{"compound": "Ta2W2Se7Te", "space_group": "Pm", "system": "neutral Se interstitial, 24-atom cell", "method": "OFR2", "density of electronic states g(E) within roughly 0.4 eV on either side of the Fermi level [states/eV per atom]": 0.353}
{"compound": "Hf5S2Se6Te2", "space_group": "P3m1", "system": "neutral Se vacancy (site 1 of 6), 45-atom cell", "method": "r²SCAN+D3(BJ)-ATM", "density of electronic states g(E) within roughly 0.4 eV on either side of the Fermi level [states/eV per atom]": 0.283}
{"compound": "Pt4Ti3Si4", "space_group": "C2/m", "system": "neutral vacancy on the Pt sublattice, calculated in a cell of 33 atoms", "method": "PBEsol", "density of electronic states g(E) within roughly 0.4 eV on either side of the Fermi level [states/eV per atom]": 0.570}
{"compound": "Ni6Ge2Si", "space_group": "P-62m", "method": "HSEsol", "density of electronic states g(E) within roughly 0.4 eV on either side of the Fermi level [states/eV per atom]": 0.236}
{"compound": "CoVSi", "space_group": "P63mc", "system": "Zr substituting for vanadium, site fraction 1/12", "method": "GAM", "density of electronic states g(E) within roughly 0.4 eV on either side of the Fermi level [states/eV per atom]": 0.624}
{"compound": "AlCo5NbTi", "space_group": "P4/mmm", "system": "Zr substituting for Ti, site fraction 1/4", "method": "r2SCAN", "density of electronic states g(E) within roughly 0.4 eV on either side of the Fermi level [states/eV per atom]": 0.439, "spin polarisation near the Fermi level [%]": -11.64, "net magnetic moment of the simulation cell (spin only) [μ_B]": 4.077, "largest on-site spin moment [μ_B]": 1.248}
{"compound": "InZnSr4", "space_group": "P4/mmm", "system": "neutral B interstitial, calculated in a cell of 24 atoms", "method": "r2SCAN", "density of electronic states g(E) within roughly 0.4 eV on either side of the Fermi level [states/eV per atom]": 0.749}
{"compound": "Pt5NiAl9", "space_group": "P3m1", "system": "neutral Ni-on-Al antisite (site 3 of 9), 45-atom cell", "method": "r²SCAN+rVV10", "density of electronic states g(E) within roughly 0.4 eV on either side of the Fermi level [states/eV per atom]": 0.246}
{"compound": "Fe2Ba2LiN3", "space_group": "C2/c", "system": "C substituting for N (6-fold site), site fraction 1/12", "method": "r2SCAN", "density of electronic states g(E) within roughly 0.4 eV on either side of the Fermi level [states/eV per atom]": 0.177, "net magnetic moment of the simulation cell (spin only) [μ_B]": 0.027, "largest on-site spin moment [μ_B]": 2.487}
{"compound": "InAu2Ba", "space_group": "R-3m", "system": "La substituting for Ba, site fraction 1/8", "method": "SG4", "density of electronic states g(E) within roughly 0.4 eV on either side of the Fermi level [states/eV per atom]": 0.592}
{"compound": "FeNi6Ag", "space_group": "P4/mmm", "system": "Cr substituting for Fe, 1 in 4", "method": "optPBE-vdW", "remark": "doubtful: the run may have ended in a false, metastable or unconverged electronic or spin state", "density of electronic states g(E) within roughly 0.4 eV on either side of the Fermi level [states/eV per atom]": 1.145, "spin polarisation near the Fermi level [%]": -31.47, "net magnetic moment of the simulation cell (spin only) [μ_B]": 19.93}
{"compound": "Nb2Sn2S7Se", "space_group": "P3m1", "system": "Ga substituting for Nb (next to 3 S and 3 Se), 1 in 6", "method": "rVV10", "density of electronic states g(E) within roughly 0.4 eV on either side of the Fermi level [states/eV per atom]": 0.305}
{"compound": "PtPd3Cr", "space_group": "Cm", "method": "r2SCAN", "density of electronic states g(E) within roughly 0.4 eV on either side of the Fermi level [states/eV per atom]": 1.097, "spin polarisation near the Fermi level [%]": 47.48, "Voigt–Reuss–Hill shear modulus [GPa]": 52.99, "Young's modulus E in the Hill approximation [GPa]": 145.0, "largest on-site spin moment [μ_B]": 3.418, "mixing energy relative to CrPd4 and CrPt4 in the I4/m structure [meV atom⁻¹]": -14.28}
{"compound": "Zn3Zr", "space_group": "P63/mmc", "system": "W substituting for Zr, site fraction 1/6", "method": "LDA", "density of electronic states g(E) within roughly 0.4 eV on either side of the Fermi level [states/eV per atom]": 0.415}
{"compound": "Ga3AgPt4Ca2", "space_group": "P-4m2", "system": "neutral vacancy on the Pt sublattice (site 3 of 3), calculated in a cell of 40 atoms", "method": "HSE06", "density of electronic states g(E) within roughly 0.4 eV on either side of the Fermi level [states/eV per atom]": 0.294}
{"compound": "Zn4Pt2La3", "space_group": "C2/m", "system": "Ni substituting for Pt, site fraction 1/6", "method": "HSE06", "density of electronic states g(E) within roughly 0.4 eV on either side of the Fermi level [states/eV per atom]": 0.614}
{"compound": "Zr2Si", "space_group": "I4/mcm", "system": "Co substituting for Zr, site fraction 1/16", "method": "HSE06", "density of electronic states g(E) within roughly 0.4 eV on either side of the Fermi level [states/eV per atom]": 0.456, "spin polarisation near the Fermi level [%]": 9.10, "net magnetic moment of the simulation cell (spin only) [μ_B]": 2.235, "largest on-site spin moment [μ_B]": 2.300}
{"compound": "Nb11Ti", "space_group": "P2/m", "method": "PBEsol", "density of electronic states g(E) within roughly 0.4 eV on either side of the Fermi level [states/eV per atom]": 1.434}
{"compound": "MgZrPd", "space_group": "P31m", "system": "neutral Pd vacancy (9-fold site), 27-atom cell", "method": "r²SCAN+D3(BJ)+SOC", "remark": "doubtful: the average over energy may be far from the value at the Fermi level itself, and can even change the other way", "density of electronic states g(E) within roughly 0.4 eV on either side of the Fermi level [states/eV per atom]": 0.812}
{"compound": "HfTiN2", "space_group": "R3m", "system": "neutral B interstitial, 28-atom cell", "method": "r²SCAN+SOC", "density of electronic states g(E) within roughly 0.4 eV on either side of the Fermi level [states/eV per atom]": 0.369}
{"compound": "SnAuZr6", "space_group": "Pm-3", "system": "neutral Sn on the Au site, calculated in a cell of 32 atoms", "method": "HSE06", "density of electronic states g(E) within roughly 0.4 eV on either side of the Fermi level [states/eV per atom]": 0.684}
{"compound": "La7Bi3N2", "space_group": "I4/mmm", "system": "Fe substituting for Bi (9-fold site), 1 in 6", "method": "r2SCAN", "density of electronic states g(E) within roughly 0.4 eV on either side of the Fermi level [states/eV per atom]": 0.684}
{"compound": "CrNb2", "space_group": "I4/mmm", "system": "neutral B interstitial, calculated in a cell of 27 atoms", "method": "HSEsol", "density of electronic states g(E) within roughly 0.4 eV on either side of the Fermi level [states/eV per atom]": 0.712}
{"compound": "V3NbTa4C8", "space_group": "Pmm2", "method": "r²SCAN+SOC", "density of electronic states g(E) within roughly 0.4 eV on either side of the Fermi level [states/eV per atom]": 0.422}
{"compound": "TiNbMo2N4", "space_group": "P-6m2", "method": "PBEsol", "density of electronic states g(E) within roughly 0.4 eV on either side of the Fermi level [states/eV per atom]": 0.391}
{"compound": "Al8Ni4Mg", "space_group": "C2/m", "system": "neutral Mg on the Ni site, calculated in a cell of 26 atoms", "method": "LDA", "density of electronic states g(E) within roughly 0.4 eV on either side of the Fermi level [states/eV per atom]": 0.307}
{"compound": "Pt3Ir3V2", "space_group": "P-6m2", "system": "Fe substituting for vanadium (site 2 of 2), site fraction 1/6", "method": "r2SCAN", "remark": "doubtful: the cells may be in different spin or electronic states, so their differences needn't come from the stated change", "density of electronic states g(E) within roughly 0.4 eV on either side of the Fermi level [states/eV per atom]": 0.740}
{"compound": "Pt2B", "space_group": "P63/mmc", "system": "Ru substituting for Pt, site fraction 1/16", "method": "r2SCAN", "density of electronic states g(E) within roughly 0.4 eV on either side of the Fermi level [states/eV per atom]": 0.484}
{"compound": "ScNbPd6", "space_group": "P4/mmm", "method": "PBEsol", "density of electronic states g(E) within roughly 0.4 eV on either side of the Fermi level [states/eV per atom]": 0.456}
{"compound": "Pt2YCa", "space_group": "Fm-3m", "system": "Au substituting for Pt, site fraction 1/16", "method": "r2SCAN", "density of electronic states g(E) within roughly 0.4 eV on either side of the Fermi level [states/eV per atom]": 0.432}
{"compound": "HfNi", "space_group": "P31m", "method": "r2SCAN", "density of electronic states g(E) within roughly 0.4 eV on either side of the Fermi level [states/eV per atom]": 0.820}
{"compound": "TiIr3", "space_group": "P63/mmc", "system": "Nb substituting for Ti, 1 in 6", "method": "r2SCAN", "density of electronic states g(E) within roughly 0.4 eV on either side of the Fermi level [states/eV per atom]": 0.703}